First-principles data

amorphous SiO2 with 4.1 F/nm², etch step (*O)SiF3 + H(g) → *O• + SiHF3(g) (H• breaking the last Si-O back bond, from the Si side; once the site has reacted with 2 HF), site with one Si atom initially bonded to three F (1.56, 1.57, 1.57 Å) and one O (1.60 Å), 1.45 nm² surface cell by transition-state theory on r2SCAN+rVV10 (remark: this method missed its lab check on barriers; one patch of a glass that a learned potential made; one site of one small amorphous model; other bonds change too; semilocal DFT tends to lower or remove radicals' barriers; the products lie above the transition state; the surface is metastable, as it has a lower form) -> log10 of the rate in s⁻¹ at which a free site reacts over the barrier with the gas at 1 Torr, 25 °C -28.0, log10 of the rate in s⁻¹ at which a free site reacts over the barrier with the gas at 1 Torr, 250 °C -13.8, log10 of the rate in s⁻¹ at which a free site reacts over the barrier with the gas at 1 Torr, 600 °C -6.3